According to B2GP-PLYP-D3(BJ)//ωB97X-D3(BJ), gaseous Mn(SiH3)(CO)5 (name: pentacarbonyl(silyl)manganese) (remark: not checked against measurements; the double hybrid and the other functionals disagree) has an ionisation energy (vertical) of 9.88 eV and an adiabatic ionization energy of 9.66 eV. At the B2GP-PLYP-D3(BJ)//ωB97X-D3(BJ) level, gaseous Ti(CF3)4 (name: tetrakis(trifluoromethyl)titanium) (remark: not checked against measurements; spin-contaminated) shows an ionisation energy (vertical) of 11.90 eV. At the r2SCAN-D4//ωB97X-D3(BJ) level, gaseous SbH(NEtMe)2 (name: bis(ethylmethylamido)hydridoantimony) (remark: not checked against measurements) shows an ionisation energy (vertical) of 7.05 eV and an adiabatic ionization energy of 6.84 eV. According to B2GP-PLYP-D3(BJ)//ωB97X-D3(BJ), gaseous Sc(OAc)3 (name: tris(acetato)scandium) (remark: not checked against measurements; an electronic state is unsure) has an ionisation energy (vertical) of 11.18 eV.